DFT results

interstitial H near the interface of nitrided SiO2 on the polar faces of 4H-SiC, 4.9 Å into the 4H-SiC from interface 1, the Si face, (0001), of 4H-SiC against nitrided SiO2, bonded to 1 C + 1 Si at charge +1, bonded to 2 Si at charge -1 by TASK (remark: one site in one model; a metastable level in HSE06; the same calculation in HSE06 missed its lab check) → transition level above valence band of 4H-SiC (+1/0) 2.58 eV
CO neutral loss (RhCl(CO)3⁻ → RhCl(CO)2⁻, gas phase) by ωB97M-V//ωB97X-D3(BJ) (remark: not checked against measurements) → dissociation energy at 0 K 0.56 eV
Cr single atom on pristine 1H-phase MoSe2 monolayer, free-standing, adsorbed state, 81-atom supercell of the sheet by HSE06+rVV10 on r2SCAN+rVV10 geometries → highest filled level relative to the vacuum (on the atom's side) -4.21 eV, lowest empty level relative to the vacuum (on the atom's side) -3.69 eV
unsupported w-GaN(10-10) film (P6_3mc, 6 cation layers), 2×1 slab, coverage of 2 H2O per 33 Å² on each face by one-shot HSE06 on r2SCAN+rVV10 orbitals and geometries (remark: not checked against measurements) → energy relative to the bulk wurtzite (P63mc) phase and free H2O at 0 K -82.0 meV per cation
4-layer stack of MoSi2N4 in AbBcBbA BcCaCcB CaAbAaC AbBcBbA stacking, sites labeled bottom to top, uppercase for anions and lowercase for cations by LDA (remark: not checked against measurements; the LDA lacks long-range dispersion) → interlayer binding energy (per interface) 9.08 meV/Å²
SiO* → O* + Si* on Rh(111) by r2SCAN+rVV10//rev-vdW-DF2 (remark: the same calculation in rev-vdW-DF2 missed its lab check; the slab's lower magnetic state isn't used) → activation barrier from the adsorbed reactant 1.13 eV, energy of the transition state relative to the gas-phase reactant -2.26 eV
the gas-phase dissociative electron attachment e⁻ + Ga(NH3) → Ga⁻ + NH3 by PBE0-D3(BJ)//ωB97X-D3(BJ) (remark: not checked against measurements; an atom's spin-orbit lowering may be too small) → thermochemical threshold energy at 0 K 0.07 eV
Mg/Zr co-doped zinc-blende AlN (12.5% Mg and 12.5% Zr, as fractions of cation sites), zero external stress, random alloy modelled by one Al36Mg6Zr6N48 SQS by LDA (remark: not checked against measurements) → energy relative to the wurtzite phase 53.9 meV per formula unit
vitreous Si2N2O, reaction Si-O + HCl → Si-Cl + H-O of one molecule with one Si-O bond, product of attack on Si bonded to 3 O and 1 N at one representative 1.6 Å bond, displacing O bonded to 2 Si at 145° to that bond by r2SCAN+rVV10 (remark: a learned potential made the glass; other bonds change too; the attacked bond doesn't fully break) → Bader charge of the attacked Si 3.18 e, Bader charge of the leaving O -1.51 e, Bader charge of the molecule's Cl -0.78 e, Bader charge of the transferred H 0.65 e
amorphous In-Ga-Zn oxide (In:Ga:Zn = 2:2:1), In atom (bonded to 6 O; 3.30 Å from the defect) at interstitial H (charge -1; as H on metal; nearest metals Zn at 1.6 Å, In at 2.0 Å, In at 3.3 Å, Ga at 3.4 Å and In at 3.6 Å) by r2SCAN (remark: not checked against measurements; a learned potential made the glass; usually not the lowest form at this charge; includes a lasting rearrangement of the glass; without the cell's charged background, about 0.2 eV higher per unit of positive charge; with the core hole its sign may differ) → initial-state In 1s binding-energy shift (relative to its element's mean in the defect-free film) 0.06 eV, initial-state In 1s binding-energy shift (relative to the same atom without the defect) -0.10 eV
Nb adatom on the Al-terminated (001) surface of tetragonal Al3Nb (Strukturbericht D0_22), most stable termination, unreconstructed by r2SCAN (remark: not checked against measurements; its lowest form is Nb on Al's site plus Al adatom; uses lower magnetic states in which it wasn't relaxed; this ideal face wouldn't be stable in equilibrium) → Vineyard attempt frequency 2.0 THz, magnitude of the saddle's imaginary frequency 1.9 THz
LaMg2Pd [Cmcm], DFT-r2SCAN optimised structure, a0 < c0 < b0 by r2SCAN + Boltzmann transport with a constant mean free path (remark: this method missed its lab check; the mean Hall coefficient's sign depends on the scattering that is assumed; so anisotropic that a polycrystal's value can lie far from the mean) → ordinary weak-field Hall coefficient at 295 K (negative if electron-like) (field along a) 8.95 ×10⁻¹⁰ m³/C, ordinary weak-field Hall coefficient at 295 K (negative if electron-like) (field along b) -1.51 ×10⁻¹⁰ m³/C, ordinary weak-field Hall coefficient at 295 K (negative if electron-like) (field along c) -3.36 ×10⁻¹⁰ m³/C, ordinary weak-field Hall coefficient at 295 K (negative if electron-like) (averaged over directions) 1.36 ×10⁻¹⁰ m³/C
He–Ru pair (neutral atoms, isolated), different orbitals for different spins, lowest state found by scalar-relativistic MP2 (remark: unlike r2SCAN's) → net number of unpaired spins (0.125 Å apart) 0.00, net number of unpaired spins (0.15 Å apart) 0.00, net number of unpaired spins (0.25 Å apart) 0.00
CH3C(O)CHC(CH2)O/CoSi2(111) (Si-terminated) by rev-vdW-DF2 → net Bader charge on the adsorbate -1.58 e, work function change on adsorption (one adsorbate per 1.12 nm²) -1.28 eV, highest harmonic wavenumber of the adsorbate 3125 cm-1
Pca2₁ ZrO2 with 6.25% Gd on cation sites, compensated by vacancies on 1.56% of O sites, (001) layer biaxially strained by 0%, one Zr30Gd2O63 quasirandom cell, no configurational averaging by r2SCAN+rVV10 → effective coordination number of Gd 6.9, mean bond length of Gd 2.325 Å, effective coordination number of Zr 6.6, mean bond length of Zr 2.143 Å, effective coordination number of O 3.4, mean bond length of O 2.148 Å
amorphous Al2O3 with 7.2×10¹⁴ OH/cm², MoOCl4 adsorbed on a full inhibitor layer of (dimethylamino)trimethylsilane (bound by SiMe3(NMe2) + H* → SiC3H9* + C2H7N; 2.7 per nm²), supercell area of 1.11 nm² by r2SCAN+rVV10 (remark: not checked against measurements; one patch of a glass that a learned potential made; the slab has a lower form) → molecular adsorption energy (negative if bound) -0.72 eV
polar orthorhombic (Pca21) Hf0.5Zr0.5O2 with Ge on 6.25% of the cation sites and Ti on 6.25% of the cation sites, cell and ions relaxed to zero stress, single Hf14Zr14Ge2Ti2O64 SQS cell, single-domain state, 1 along the long axis, 3 along P measured from the fluorite phase by LDA (remark: not checked against measurements) → piezoelectric constant e31 -2.51 C/m², piezoelectric constant e32 -2.15 C/m², piezoelectric constant e15 -0.35 C/m², piezoelectric constant e24 0.93 C/m²
clean Co(0001), tricarbonyl(trimethylenemethane)ruthenium adsorbed on a full inhibitor layer of butanethiol (bound by BuSH → C4H9S* + ½ H2; 6.1 per nm²), less one molecule per cell,, supercell area of 1.47 nm² by r2SCAN+rVV10 (remark: not checked against measurements) → molecular adsorption energy (negative if bound) -0.49 eV
dissociation of adsorbed SiBrCl2 into adsorbed SiCl2 and adsorbed Br on the Si-terminated (021) surface of C49-TiSi2 (indexed with a < c < b) by RPBE//rev-vdW-DF2 → activation barrier from the adsorbed reactant 0.61 eV
low-density amorphous structure of InGaZnO4 at 5.24 grams per cubic centimetre, mean spectrum of 8 random O atoms, non-defective cell, melt-quench realization 2, spectrum broadened by 1 eV, photon energies calibrated using the experimental ZnO peak by LAK with a full core hole on r2SCAN geometries (remark: not checked against measurements; a learned potential made the glass) → peak cross-section of the O K-edge absorption (the only peak) 1.10 Mb
tantalum metal [Im-3m], (112)[11-1] shear loading, all other σij = 0 by r2SCAN → strain normal to the plane (at 28% shear strain) 1.3 %, strain normal to the plane (at 31.5% shear strain) 1.9 %, strain normal to the plane (at 35% shear strain) 2.4 %, strain normal to the plane (at 38.5% shear strain) 2.9 %, strain normal to the plane (at 42% shear strain) 3.5 %, strain normal to the plane (at 45.5% shear strain) 4.1 %
Si dangling bond (backed by three O) near the interface of nitrided SiO2 on Si0.75Ge0.25(110) strained to Si, in the amorphous SiO2, 6.1 Å away from interface 1 by HISS (remark: one site in one model; one charge is only metastable; the same calculation in HSE06 missed its lab check) → transition level above valence band of Si0.75Ge0.25 (0/-1) 2.26 eV
a-InGaZnO (In:Ga:Zn = 3:1:2), Ga atom (bonded to 4 O at 1.83 to 1.90 Å) (the higher in coupling of 2 such), defect-free, melt-quenched sample 7 by r2SCAN (remark: such values missed their lab check; a learned potential made the glass) → quadrupole coupling C_Q of ⁷¹Ga 18.8 MHz, field-gradient asymmetry η 0.47
gaseous Ru(MeCp)H⁺, cation of: hydrido(methylcyclopentadienyl)ruthenium by ωB97M-V//ωB97X-D3(BJ) → ground-state spin multiplicity 2